First-principles data

[r2SCAN meta-GGA] an N vacancy near the interface of SiO2 on Si3N4, 1.1 Å into the amorphous SiO2 from interface 1, at a site bonded to 3 Si (remark: one site in one model; the defect moves or rebonds away from this site; its rebonding leaves an atom further out short of a bond; not converged with the cell's size; the same calculation in HSE06 missed its lab check): (+1/0) charge transition level above the VBM of amorphous Si3N4 = 1.28 eV, (0/-1) charge transition level above the VBM of amorphous Si3N4 = 2.40 eV